DFT results

r2SCAN+rVV10 run on MgTaNbO₆ (space group P4̄2₁m), neutral niobium on the tantalum site, 36-atom supercell, referenced to the pure elements (remark: doubtful: it includes the strain energy of another functional's geometry) finished: formation energy = 0.67 eV
MACE-MPA-0 (machine-learned potential) run on CaAu₅ (space group F4̄3m), neutral gold vacancy (16-fold site), calcium-rich, 24 atoms/cell finished: formation energy = -0.16 eV
DFT (LDA) run on In₄Ga₂P₃As₃ (space group P1), neutral gallium on the arsenic site (next to 3 Ga and 1 In), 24-atom supercell, referenced to the pure elements (remark: doubtful: it includes the strain energy of another functional's geometry) finished: formation energy = 1.57 eV
DFT (LDA) run on ZrHfS₂Se₂ (space group P3̄m1), neutral hydrogen in an interstitial position, 24-atom supercell, referenced to the pure elements (remark: doubtful: it includes the strain energy of another functional's geometry) finished: formation energy = 0.33 eV
MACE-MPA-0 (machine-learned potential) run on Ga₅BP₆ (space group P3m1), neutral gallium on the phosphorus site (site 3 of 6), 36-atom supercell, referenced to the pure elements finished: formation energy = 1.65 eV
optB88-vdW run on Co₃NiSi₄ (space group R3), neutral nickel vacancy, 32-atom supercell, referenced to the pure elements (remark: doubtful: it includes the strain energy of another functional's geometry) finished: formation energy = 0.77 eV
PBE+D3(BJ) run on Ga₃PAs₂ (space group P3m1), neutral native gallium interstitial, 24-atom supercell, referenced to the pure elements (remark: doubtful) finished: formation energy = 2.74 eV
DFT-PBEsol run on Nb₃AlC₂ (space group P6₃/mmc), neutral aluminum vacancy, 48-atom supercell, referenced to the pure elements finished: formation energy = 3.29 eV
DFT-r2SCAN run on Li₂ZrN₂ (space group P3̄m1), neutral zirconium vacancy, 45-atom supercell, referenced to the pure elements (remark: doubtful: it includes the strain energy of another functional's geometry) finished: formation energy = 11.83 eV
DFT-PBE run on 4H-SiC (space group P6₃mc), neutral carbon on the silicon site (site 2 of 2), -0.75% biaxial (0001) strain, 32-atom supercell, C-rich conditions finished: formation energy = 3.09 eV
DFT-PBE run on GaAl₅As₆ (space group Pmm2), neutral arsenic vacancy (site 2 of 4), 24-atom supercell, referenced to the pure elements finished: formation energy = 3.66 eV
PW91 run on IrPtSi₂ (space group P2₁/m), neutral platinum on the iridium site, 32-atom supercell, referenced to the pure elements (remark: doubtful: it includes the strain energy of another functional's geometry) finished: formation energy = 0.25 eV
PET-OMAD-S (machine-learned potential) run on β-PbO, neutral copper in an interstitial position, lead-rich, 32 atoms/cell (remark: doubtful: it includes the strain energy of another functional's geometry) finished: formation energy = 1.54 eV
PET-MAD-S 1.6 (machine-learned potential) run on Ta2PdS6 (space group C2/m), neutral Pd-on-S antisite (site 2 of 3), 27-atom cell, from the pure elements (remark: doubtful: it includes the strain energy of another functional's geometry) finished: formation energy = 2.03 eV
PW91 run on tetragonal GeO₂, neutral oxygen vacancy, oxygen-rich, 24 atoms/cell (remark: doubtful: it includes the strain energy of another functional's geometry) finished: formation energy = 4.40 eV
DFT-PBEsol run on Mn₂IrPd (space group C2/m), neutral palladium vacancy, 32-atom supercell, referenced to the pure elements finished: formation energy = 2.24 eV
MACE-MPA-0+D3(BJ) (machine-learned potential) run on Tl₂O, neutral oxygen vacancy in a sheet, oxygen-rich, 36 atoms/cell finished: formation energy = 2.37 eV
MACE-MPA-0 (machine-learned potential) run on Mg₂STe (space group P3m1), neutral sulfur vacancy, 36-atom supercell, referenced to the pure elements finished: formation energy = 4.33 eV
MACE-MPA-0 (machine-learned potential) run on Hf2CO (space group R-3m), neutral Hf vacancy, 28-atom cell, from the pure elements finished: formation energy = 2.48 eV
DFT-PBE run on BiIn₂GaO₆ (space group R3), neutral indium vacancy (site 1 of 2), 30-atom supercell, referenced to the pure elements finished: formation energy = 5.30 eV
MACE-MPA-0 (machine-learned potential) run on TaNbO₅ (space group P2₁/m), neutral tantalum on the niobium site, 28-atom supercell, referenced to the pure elements (remark: doubtful) finished: formation energy = -1.14 eV
PET-OMat-S (machine-learned potential) run on Nb₂VSi₆ (space group C222), neutral niobium vacancy, 36-atom supercell, referenced to the pure elements finished: formation energy = 3.88 eV
PET-OMat-S (machine-learned potential) run on WMoRu₆ (space group P6̄m2), neutral ruthenium vacancy (site 2 of 2), 24-atom supercell, referenced to the pure elements finished: formation energy = 2.55 eV
DFT-r2SCAN run on SnGeSSe3 (space group P3m1), neutral Se vacancy (site 3 of 3), 24-atom cell, from the pure elements (remark: doubtful: it includes the strain energy of another functional's geometry) finished: formation energy = 0.85 eV
DFT (LDA) run on Sn₂Ge₅Si (space group R3m), neutral germanium on the tin site (next to 1 Ge and 3 Sn), 32-atom supercell, referenced to the pure elements (remark: doubtful: it includes the strain energy of another functional's geometry) finished: formation energy = -0.16 eV
DFT-PBEsol run on cubic Na₃SbSe₄, neutral sodium vacancy, 32-atom supercell, referenced to the pure elements finished: formation energy = 2.62 eV
LAK run on Mo4SSe7 (space group P3m1), neutral Mo vacancy (site 4 of 4), 36-atom cell, from the pure elements (remark: doubtful: it includes the strain energy of another functional's geometry) finished: formation energy = 5.50 eV
PET-OMat-S (machine-learned potential) run on Si₂GeN₄ (space group P2₁/m), neutral germanium vacancy, 28-atom supercell, referenced to the pure elements finished: formation energy = 8.79 eV
rSCAN run on HgCd3S3Se (space group P3m1), neutral Cd interstitial, 32-atom cell, from the pure elements (remark: doubtful: it includes the strain energy of another functional's geometry) finished: formation energy = 0.80 eV
DFT-PBE run on SiGe₅N₈ (space group I4̄), neutral oxygen in an interstitial position, 28-atom supercell, referenced to the pure elements finished: formation energy = 1.15 eV
DFT-r2SCAN run on CaMg₂As₂ (space group P3̄m1), neutral arsenic vacancy, 30-atom supercell, referenced to the pure elements finished: formation energy = 4.39 eV
DFT-PBEsol run on R8 Si (space group R3̄), neutral vacancy (site 2 of 2), in-plane strain: -1% biaxial, plane: (0001), cell size: 32 atoms, μi = μi(pure element) finished: formation energy = 2.29 eV